Q: What does r2SCAN+rVV10 give for RbK₃S₆ (space group Cm, monoclinic)?
A: The magnetic moment is 0.00 μB per atom.

Experimentally, SnSb (Fm-3m) has a density of 6.94 g/cm³ (B1).
Q: What does r²SCAN give for rock-salt tin antimonide?
A: The D_calc is 6.92 g/cm³, the energy relative to the most stable decomposition products is 40 meV/atom, the energy of cohesion is 2.88 eV atom⁻¹ and the electronic density of states at the Fermi level N(E_F) is 0.38 per eV per atom.

Task: estimate the r2SCAN+rVV10 result for MgSnP₂ (space group I4̄2d, tetragonal).
Answer: E_form -0.41 eV atom⁻¹

Task: estimate the HSE06 result for CsCrTe2 (space group R-3m).
Answer: theoretical smallest direct band-gap energy E_g,dir 1.50 eV

Q: What does r²SCAN give for Li₃PdSi (space group R3m, rhombohedral)?
A: The E_form is -0.48 eV atom⁻¹.

Task: estimate the r²SCAN result for Na₇Pd₄As (space group P4/mmm, tetragonal).
Answer: E_form -0.08 eV atom⁻¹

Q: What does HSE06 give for BeGeN2 (space group Pmc21)?
A: The theoretical smallest direct band-gap energy E_g,dir is 4.77 eV.

Q: What does r²SCAN give for Li₅InB₄ (space group P2/m, monoclinic)?
A: The E_form is -0.23 eV atom⁻¹.

Q: What does derived from perturbation theory for the dielectric response (r2SCAN) give for K₃SbTe₃ (space group P2₁3, cubic)?
A: The highest principal index of refraction is 2.20 and the mean Born effective charge Z* of antimony is 1.66 e.

Q: What does r2SCAN+rVV10 give for AgBiBr4 (space group Imma)?
A: The volume is 31.5 Å^3/atom.

Task: estimate the r²SCAN result for LaIr2Si2 (space group P4/nmm).
Answer: magnetic moment 0.00 μB per atom

Task: estimate the HSE06 result for CH3NH3SnI3 (space group Pm).
Answer: theoretical smallest direct band-gap energy E_g,dir 0.85 eV